DFT results

Within RPBE//rev-vdW-DF2, the surface step Si<sub>2</sub>H<sub>6</sub>* + Cl* → SiH<sub>3</sub>SiH<sub>2</sub>* + HCl* on the Ni/Si-terminated (010) surface of NiSi, indexed with axes b < a < c (remark: not checked against measurements; an adsorbate has partly split) is found to have a reaction energy (each species adsorbed separately) of 0.83 eV.
The reaction O-H* + WF6 → O-WF5* + HF (first ligand exchange) on OH/NH-terminated β-Si<sub>3</sub>N<sub>4</sub>(0001) (6.0 and 6.0 nm⁻², respectively) (simulation cell of area 1.50 nm²) was studied in r²SCAN+rVV10 (remark: not checked against measurements), where its reaction energy (from the separated reactants to the separated products) equals -0.08 eV, its reaction energy (from the separated reactants to the separated products, at the best site found) equals -0.14 eV, its reaction energy (from the separated reactants to the adsorbed products, before desorption) equals -0.36 eV and its desorption energy of the gaseous product equals 0.28 eV.
Within optB88-vdW//rev-vdW-DF2, the reaction Ti(CH3)2Cp2* + H* → Ti(CH3)Cp2* + CH4* on Si/Ti-terminated Ti5Si3(0001) (remark: this method puts whole depositions too far uphill; the program warned about an electronic state; an adsorbate's ring lies on the surface, and has nearly left its metal) is found to have a reaction energy (each species adsorbed separately) of -1.01 eV.
CH<sub>3</sub>CH<sub>2</sub>CH<sub>2</sub>* → CH<sub>3</sub>CHCH<sub>2</sub>* + H* on Al/Ru-terminated RuAl(110) was studied in RPBE//rev-vdW-DF2 (remark: not checked against measurements), where its reaction energy (each species adsorbed separately) equals -0.41 eV.
Within r²SCAN+rVV10//rev-vdW-DF2, H atom transfer from adsorbed CH<sub>3</sub>CH<sub>2</sub>CH<sub>2</sub> to the Al-terminated NiAl(100) surface, leaving CH<sub>3</sub>CHCH<sub>2</sub>* (remark: not checked against measurements) is found to have a reaction energy (each species adsorbed separately) of -0.35 eV.
Within RPBE//rev-vdW-DF2, SiCH3* → CH3* + Si* on Pt(111) (remark: not checked against measurements) is found to have a reaction energy (each species adsorbed separately) of 0.91 eV.
Within rev-vdW-DF2 on r²SCAN+rVV10 geometries, the reaction Si-O + NH3 → Si-NH2 + H-O of one molecule with one Si-O bond in glassy La<sub>2</sub>Si<sub>2</sub>O<sub>7</sub> (one 1.64 Å bond screened for low product energy, nearest neighbours 4 O for the attacked Si and 1 Si plus 2 La for the leaving O, whose remaining bonds lie 86° and 165° from this one) (remark: the same calculation in r2SCAN+rVV10 missed its lab check on reaction energies; a learned potential made the glass; other bonds change too; the search is unsure in glasses with a metal) is found to have a reaction energy (from the free gas and the empty glass, negative if favourable) of -0.13 eV.
Within RPBE//rev-vdW-DF2, H<sub>2</sub>O(ads) → OH(ads) + H(ads) on Mo(321) at a C<sub>6</sub>H<sub>6</sub> precoverage of 1.2 nm⁻² (A = 1.67 nm²) (remark: not checked against measurements) is found to have a reaction energy (each species adsorbed separately) of -1.49 eV.
Within RPBE//rev-vdW-DF2, SiCl<sub>2</sub>F<sub>2</sub>* → SiClF<sub>2</sub>* + Cl* on Si-terminated HfSi(210) (b < c < a) (remark: not checked against measurements) is found to have a reaction energy (each species adsorbed separately) of -1.48 eV.
The etch step (*Si)2(*SiCl)SiCl + ClF(g) → (*Si)2SiClF + *SiCl2 (ClF breaking the Si-Si dimer bond) on chlorine-passivated Si(100)-2×1 surface with one chlorine atom on each dimer atom (in-plane cell area of 1.18 nm²) was studied in rev-vdW-DF2//r²SCAN+rVV10 (remark: not checked against measurements; the molecule's second half may instead land elsewhere or escape), where its reaction energy (from the separated reactants to the product) equals -3.53 eV.
Within rev-vdW-DF2, the step in which adsorbed CoCl<sub>2</sub> and adsorbed SiI<sub>3</sub> react to give adsorbed CoCl and adsorbed SiClI<sub>3</sub> on Co/Si-terminated CoSi<sub>2</sub>(110) (remark: this method puts whole depositions too far uphill) is found to have a reaction energy (each species adsorbed separately) of 0.27 eV.
Within r²SCAN+rVV10//rev-vdW-DF2, bond cleavage in N<sub>2</sub>H<sub>4</sub>* to yield NH<sub>2</sub>NH* and H* on Ir(111) with an acetylacetonate adlayer of 3.1 ligands nm⁻² (1.61 nm² cell, acac: acetylacetonate) (remark: not checked against measurements; the layer rearranges into a higher form than its reference, and a lower one may exist; the layer rearranges into a lower form than its reference; the layer has a lower arrangement that the search missed; the search may have missed a lower arrangement of the layer) is found to have a reaction energy (each species adsorbed separately) of 0.40 eV.